Computed values

Task: estimate the scalar-relativistic ωB97M-V result for the isolated neutral W–Pb diatomic system (lowest electronic state found, relative to the separate atoms) (remark: not checked against measurements).
Answer: pair potential V(r) at r = 0.45 Å 7971.2 eV, pair potential V(r) at r = 0.5 Å 5539.9 eV, pair potential V(r) at r = 0.6 Å 2857.6 eV, pair potential V(r) at r = 0.7 Å 1591.4 eV, pair potential V(r) at r = 0.8 Å 926.8 eV and pair potential V(r) at r = 0.9 Å 559.6 eV

Task: estimate the scalar-relativistic r²SCAN result for the isolated neutral Ge–Re diatomic system (lowest electronic state found, relative to the separate atoms) (remark: not checked against measurements).
Answer: pair potential V(r) at r = 0.35 Å 8288.5 eV, pair potential V(r) at r = 0.4 Å 5627.6 eV, pair potential V(r) at r = 0.45 Å 3956.3 eV, pair potential V(r) at r = 0.5 Å 2843.9 eV, pair potential V(r) at r = 0.6 Å 1493.5 eV and pair potential V(r) at r = 0.7 Å 817.4 eV